Simulation summary

ionizing electron–Ir(CO)₃(NO) collision producing Ir(CO)₂(NO) + CO⁺ + 2e in the gas phase | r²SCAN-D4//ωB97X-D3(BJ) (remark: not checked against measurements) | thermochemical reaction threshold ΔE(0 K): 15.44 eV
amorphous InGaO_x (In/Ga = 1/5), In atom (bonded to 6 O; 3.45 Å from the defect) at interstitial H (charge -1; as H on metal; nearest metals Ga at 1.5 Å, Ga at 2.8 Å, Ga at 3.1 Å, Ga at 3.3 Å and In at 3.4 Å) | HSE06 on r²SCAN geometries (remark: such values missed their lab check, which had only other elements; a learned potential made the glass; usually not the lowest form at this charge) | ¹¹⁵In quadrupolar coupling constant C_Q: -226 MHz
aqueous C6H6O7²⁻, singlet, closed by a hydrogen bond from an acidic OH to another of its oxygens, protonated at alcohol O and carboxyl O; ligand, in any protonation state: citrate | B3LYP-D4/C-PCM with no outer waters | harmonic wavenumber of the highest-frequency mode: 3262 cm⁻¹
the aqueous conversion of [Pb(C6H4N3)(H2O)5]⁺ (roughly pentagonal pyramidal, singlet, ligand bound by 1 ring N) to [Pb(C6H4N3)(H2O)3]⁺ (seesaw, singlet, ligand bound by 1 ring N), balanced by liquid water; ligand, in any protonation state: benzotriazole | ωB97M-V/SMD//B3LYP-D4 with no outer waters (remark: not checked against measurements) | standard Gibbs free energy change at 25 °C: -14.1 kJ mol⁻¹